Simulation summary

amorphous MoO3 with 4.1 OH per nm² (a model of molybdenum's native oxide), tricarbonyl(trimethylenemethane)ruthenium adsorbed on a full inhibitor layer of (dimethylamino)trimethylsilane (bound by SiMe3(NMe2) + H* → SiC3H9* + C2H7N; 2.7 per nm²), 1.46 nm² cell | rev-vdW-DF2//r2SCAN+rVV10 (remark: not checked against measurements; one patch of a glass that a learned potential made) | molecular adsorption energy (negative if bound): -0.42 eV
*CH3CH(CH3)NC(CH3)N → *CH3C(CH3)NC(CH3)N + *H on the Al/Ni-terminated NiAl(110) facet | harmonic transition-state theory on optB88-vdW//rev-vdW-DF2 (remark: the same calculation in rev-vdW-DF2 missed its lab check on barriers) | log10(k_1/s⁻¹), forward step, T = 200 °C: 2.3 | log10(k_1/s⁻¹), forward step, T = 300 °C: 4.1 | log10(k_1/s⁻¹), forward step, T = 400 °C: 5.3 | log10 of the reverse rate constant in s⁻¹ at 300 °C, per site at unit coverages: 9.7
carbon at the coincidence-lattice interface of copper (111) with the titanium-terminated (111) face of TiN, one solute atom per 0.66 nm², matched at 4:3 surface cells, rotated by 30°, TiN strained by -2.4% and -2.4% | r2SCAN meta-GGA (remark: not checked against measurements; an idealized interface, with no sites tried inside the TiN; the conductor would break within itself first) | E_seg^FS, interstitial solute from bulk Cu to the TiN fracture surface (negative = bound): -2.51 eV
AsGa (F-43m), under a constant hydrostatic pressure of 8 GPa, in shear on (111) along [11-2], other stresses relaxed, stress and strain counted from the hydrostatic state | RPBE | true stress in shear at 1.4% strain: 0.49 GPa | true stress in shear at 3.5% strain: 1.14 GPa | true stress in shear at 7% strain: 2.12 GPa | true stress in shear at 10.5% strain: 2.94 GPa | true stress in shear at 14% strain: 3.59 GPa | true stress in shear at 17.5% strain: 4.09 GPa
bare (111) face of copper, tetraisopropoxohafnium adsorbed on a full inhibitor layer of acetylacetone (enol) (bound by Hacac → C5H7O2* + ½ H2; 2.7 per nm²), less one molecule per cell,, 1.48 nm² cell | r2SCAN+rVV10 | nearest-neighbour distance from the molecule's O to surface Cu: 2.09 angstrom | shortest Hf–O distance between the molecule and an inhibitor (Hf in the molecule, O in the inhibitor): 2.16 angstrom | h(Hf) of the precursor above the uppermost heavy atom of the unperturbed layer: 0.2 angstrom | Bader net charge of the adsorbate: -0.03 e
Al2CaGa2 (I4/mmm), r2SCAN structure | LAK | mean Fermi velocity v_F: 8.29 ×10⁵ m/s
amorphous indium gallium zinc oxide with an atomic ratio of In:Ga:Zn = 3:1:2, O atom (bonded to 2 In and 2 Zn; 3.30 Å from the defect) at an O vacancy (charge 0; the missing O was bonded to 1 In, 1 Ga and 2 Zn; nearest metals In at 1.4 Å, Zn at 1.8 Å, Zn at 2.6 Å, Ga at 3.0 Å and Ga at 3.6 Å) | r2SCAN meta-GGA (remark: not checked against measurements; a learned potential made the glass; with the core hole its sign may differ) | O 1s binding energy shift in the initial-state approximation, relative to the O mean in the pristine film: -0.17 eV | O 1s binding energy shift in the initial-state approximation, relative to the same atom without the defect: -0.03 eV
wz-AlN with a cation-site B concentration of 8.33%, (0001) film at -1% biaxial strain, one quasi-random Al44B4N48 cell | r2SCAN+rVV10 | average Born dynamical charge of Al transverse to the c axis: 2.53 e | mean Born effective charge of aluminum parallel to the c axis: 2.68 e | average Born dynamical charge of B transverse to the c axis: 2.33 e | mean Born effective charge of boron parallel to the c axis: 2.37 e | average Born dynamical charge of N transverse to the c axis: -2.51 e | mean Born effective charge of nitrogen parallel to the c axis: -2.66 e
interstitial H in amorphous InGaZnO4, Fermi level at the conduction band minimum, against ½H2 | HISS (remark: a learned potential made the glass; not checked against measurements; some of its traps are shallow in r2SCAN, and may ionise in a larger cell) | standard deviation of the defect formation energy across sites (q = -1): 0.40 eV
amorphous In2O3, In atom (with a share of the trapped electrons; neighbours O at 2.18, 2.20, 2.25 and 2.29 Å; nearest metal In at 2.93 Å; 4.2 Å from the defect) at interstitial H (charge -1; as a hydroxyl; nearest metals In at 2.6 Å, In at 2.7 Å, In at 3.0 Å, In at 3.2 Å and In at 3.2 Å) | LAK ΔSCF on r2SCAN geometries (remark: not checked against measurements; a learned potential made the glass; it may ionize in a larger cell; metals trap two of the electrons, and in HSE06 such forms are almost never as stable as charge +1; includes a lasting rearrangement of the glass; without the cell's charged background, about 0.2 eV higher per unit of positive charge) | In 3d core-level binding energy shift relative to the In average in the defect-free film: -0.28 eV
cyclo[CH2CH2CH2CH2CH2CH2] surface species on ruthenium (10-15) | rev-vdW-DF2 | adsorption-induced change in zero-point energy: -0.06 eV | q_Bader(ads): -0.01 e | ΔWF on adsorption, 1.35 nm² per adsorbate: -0.53 eV | largest harmonic frequency of the adsorbed species: 2965 1/cm
one Sb atom on a free-standing 1H-MoTe2 monolayer with a top-bottom Te vacancy pair at the closest possible separation | RPBE on r2SCAN+rVV10 geometries (remark: not checked against measurements; leaving the opening costs more) | through-plane migration barrier across the sheet from the landing site: 0.43 eV
isolated system of one neutral sodium atom and one neutral rhenium atom, lowest electronic state found, relative to the separate atoms | scalar-relativistic ωB97M-V (remark: not checked against measurements; lacks spin-orbit coupling, which matters here) | pair potential V(r) at r = 1.5 Å: 13.11 eV | pair potential V(r) at r = 1.6 Å: 9.315 eV | pair potential V(r) at r = 1.8 Å: 4.861 eV | pair potential V(r) at r = 2 Å: 2.414 eV | pair potential V(r) at r = 2.2 Å: 1.134 eV | pair potential V(r) at r = 2.4 Å: 0.491 eV
Pca21-phase HfO2 with scandium on 6.25% of its cation sites, 1.56% of its O sites vacant to compensate and a further 1.56% vacant without compensation, stress-free, one quasi-random Hf30Sc2O62 cell | HSE06 hybrid DFT (remark: not checked against measurements) | lattice parameter a: 5.234 angstrom | lattice parameter b: 5.030 angstrom | unit-cell parameter c: 5.066 angstrom
amorphous In-Ga-Zn oxide (In:Ga:Zn = 2:1:2), H atom (of a hydroxyl; nearest O at 1.001 and 1.61 Å; its O has Zn at 1.94 Å (which has 4 O), Ga at 2.14 Å (5 O), In at 2.25 Å (4 O)) at interstitial H (charge -1; as a hydroxyl; nearest metals Zn at 2.4 Å, Ga at 2.5 Å, Ga at 2.6 Å, In at 2.8 Å and Ga at 2.8 Å) | HSE06 on r2SCAN geometries (remark: such values missed their lab check, which had only other elements; a learned potential made the glass; the structure isn't a minimum in HSE06; it may ionize in a larger cell; metals trap two of the electrons, and in HSE06 such forms are almost never as stable as charge +1; includes a lasting rearrangement of the glass) | ²H quadrupole coupling constant C_Q: 0.187 MHz | asymmetry parameter η of the electric field gradient tensor: 0.04
the gas-phase reaction Al(C2H5)2(dmap) → Al(C2H5)2 + dmap, dmap: 1-dimethylamino-2-propoxide | ωB97M-V//PBE0-D3(BJ) (remark: not checked against measurements) | enthalpy of reaction at 298 K: 586.3 kJ/mol
intermediate in the aqueous cleavage of the Si-N bond of Si(NHSiH3)2(OH)-NHSiH3 (a cluster model of silicon nitride) by acid hydrolysis with H3O⁺, 3 further explicit waters, etchant at 1 mol/L, associative path; at this point: adduct | ωB97M-V/SMD//B3LYP-D4 | Wiberg bond index of the Si–N bond to the leaving group: 0.43 | IAO partial charge of the central Si: 1.75 e | leaving-nitrogen IAO charge: -0.93 e
ScAl7N8 (Cm), interstitial Ta, an ordered alloy, with the pure elements as reservoirs | rev-vdW-DF2 with HSE06 band edges (remark: a lower state may be missing; an unsure finite-size correction; not checked against measurements) | defect formation energy with E_F halfway between the VBM and CBM: 7.70 eV | lowest-formation-energy charge state at midgap: 3 e
amorphous SiO2 with 4.1 OH per nm², band of the torsion of OH bonded to Si (mixed with the motion of the slab's own bonds; one mode per cell) at the reacting site after the step O-H* + SiMe3Cl → O-SiMe3* + HCl, 1.5 nm² cell | rev-vdW-DF2 (remark: such values missed their lab check in r2SCAN+rVV10; one small patch, and a learned potential made the glass; the product may have lower forms; less sure, as it couples to atoms that were held) | harmonic vibrational wavenumber ν̃: 745 1/cm
amorphous indium gallium zinc oxide (In:Ga:Zn = 1:2:1 in atomic ratio) with interstitial hydrogen | HISS (remark: a learned potential made the glass; not checked against measurements) | standard deviation over sites of the (+1/-1) transition level (only hydride configurations counted for charge -1): 0.27 eV
isolated system of one neutral scandium atom and one neutral silver atom, lowest electronic state found, relative to the separate atoms | scalar-relativistic r2SCAN (remark: not checked against measurements) | pair potential V(r) at r = 2 Å: 0.303 eV | pair potential V(r) at r = 2.2 Å: -0.955 eV | pair potential V(r) at r = 2.4 Å: -1.521 eV
amorphous InZnO_x (In/Zn = 2/1), H atom (neighbours Zn at 1.72 Å (which has 4 O), In at 1.86 Å (4 O); nearest O at 2.73 and 2.84 Å) at an O vacancy holding two H (charge +2; as one H on metal and a hydroxyl; the missing O was bonded to 2 In and 2 Zn; nearest metals In at 2.0 Å, Zn at 2.1 Å, In at 2.7 Å, Zn at 3.3 Å and Zn at 3.4 Å) | HSE06 on r2SCAN geometries (remark: such values missed their lab check, which had only other elements; a learned potential made the glass) | ²H quadrupole coupling constant C_Q: 0.069 MHz | asymmetry parameter η of the electric field gradient tensor: 0.14
the reaction MoHCp2* → MoH(Cp)* + (Cp)* on Si-terminated Mo3Si(110) | r2SCAN+rVV10//rev-vdW-DF2 (remark: this method puts whole depositions too far uphill) | ΔE_r (each adsorbed species calculated separately): -1.13 eV
cobalt at the coincidence-lattice interface of iridium (111) with the nitrogen-terminated (111) face of TiN, one solute atom per 1.02 nm², matched at 16:13 surface cells, rotated by 13.9°, TiN strained by 0.8% and 0.8% | r2SCAN meta-GGA (remark: not checked against measurements; an idealized interface, with no sites tried inside the TiN) | solute segregation energy to the free TiN fracture surface relative to a substitutional site in bulk Ir (negative if bound): -0.54 eV
amorphous Ga2O3, O atom (neighbours Ga at 1.86 Å (which has 5 O), Ga at 1.89 Å (3 O), Ga at 1.93 Å (5 O); 3.71 Å from the defect) at an O vacancy holding two H (charge +1; as one H on metal and a hydroxyl; the missing O was bonded to 3 Ga; nearest metals Ga at 2.0 Å, Ga at 2.2 Å, Ga at 2.6 Å, Ga at 2.7 Å and Ga at 2.9 Å) | HSE06 on r2SCAN geometries (remark: not checked against measurements; a learned potential made the glass; this form is never the stable one in HSE06) | A_iso(¹⁷O): -75.4 MHz | principal ¹⁷O HFCC (smallest in magnitude): -65.0 MHz | principal value of A(¹⁷O) with the second-largest magnitude: -65.9 MHz | ¹⁷O hyperfine principal value (largest in magnitude): -95.3 MHz
an adlayer of CH3C on Si-terminated NiSi2(111), 1.15 nm² cell | r2SCAN+rVV10//rev-vdW-DF2 (remark: not checked against measurements; the surface itself rearranges; lies above a mixture of thinner and denser layers in rev-vdW-DF2) | mean reaction energy per adsorbate for forming the adlayer from CH4(g) and H2(g), at 3.5 nm⁻²: 2.61 eV
Si(001)-(2×1) surface terminated with hydrogen except at the reaction site, band of the antisymmetric deformation of GeH3 bonded to Ge (mixed with the antisymmetric deformation of GeH3 bonded to Si; 3 modes per cell) at the reacting site after the step Ge2H6(g) → GeH3* + GeH3* (at neighbouring atoms of two dimers in one row (bare Si and bare Ge)), 2.4 nm² cell | r2SCAN+rVV10 (remark: the product may have lower forms) | harmonic wavenumber of the lowest mode in the band: 869 1/cm | highest harmonic frequency in the band: 878 1/cm
amorphous GaZnO_x (Ga/Zn = 1/5), O atom (bonded to 4 Zn; 3.91 Å from the defect) at interstitial H (charge +1; as a hydroxyl; nearest metals Zn at 2.4 Å, Zn at 2.5 Å, Zn at 2.5 Å, Zn at 2.6 Å and Zn at 2.6 Å) | HSE06 on r2SCAN geometries (remark: such values missed their lab check; a learned potential made the glass) | C_Q(¹⁷O): -2.65 MHz
the gas-phase dissociative electron attachment e⁻ + SiF3 → SiF2 + F⁻ | B2GP-PLYP-D3(BJ)//ωB97X-D3(BJ) (remark: not checked against measurements) | thermochemical threshold at 0 K: 1.16 eV
isolated system of one neutral titanium atom and one neutral gold atom, lowest electronic state found, relative to the separate atoms | scalar-relativistic PBE0 (remark: not checked against measurements) | pair potential V(r) at r = 1.3 Å: 39.14 eV | pair potential V(r) at r = 1.4 Å: 24.71 eV | pair potential V(r) at r = 1.5 Å: 15.29 eV | pair potential V(r) at r = 1.6 Å: 9.125 eV | pair potential V(r) at r = 1.8 Å: 2.400 eV | pair potential V(r) at r = 2 Å: -0.761 eV
sinoite (N2OSi2), defect pair of Al replacing Si and interstitial H, charge -1, spin 1/2, about C1 symmetry, nucleus: H with 2 O at 2.39 to 2.46 Å and 2 N at 2.46 to 2.55 Å, part of the defect and with the most spin | HSE06 hybrid DFT (remark: this charge is never the stable one) | isotropic hyperfine constant a of the ¹H nucleus: 1409 MHz | electron–nuclear dipolar coupling A_dip of ¹H (A∥ = A_iso + 2A_dip): -0.90 MHz | Voronoi spin population of the atom: 0.848 electrons | N_s↑ − N_s↓ in the atom's PAW sphere: 0.377 electrons
reaction Al(CH3)2(Cp)* → Al(CH3)2* + (Cp)* on Al/Rh-terminated RhAl(110) | r2SCAN+rVV10//rev-vdW-DF2 (remark: this method puts whole depositions too far uphill) | ΔE_r (each adsorbed species calculated separately): 0.20 eV